{"formula": "diamond (C)", "case": "Mg–Sn complex (Mg_C–Sn_C), charge 0, atom: Sn with 6 C at 1.97 to 2.32 Å and 1 Mg at 2.26 Å, part of the defect", "xc": "r2SCAN ΔSCF", "remark": "such values missed their lab check, which had only other elements; one k-point can split like atoms by about 0.3 eV", "core-level Sn 3d binding-energy shift (relative to Sn on C's site at charge 0) [eV]": -0.15, "initial-state part of the Sn 3d shift (relative to Sn on C's site at charge 0) [eV]": -0.20, "final-state (screening) part of the Sn 3d shift (relative to Sn on C's site at charge 0) [eV]": 0.05}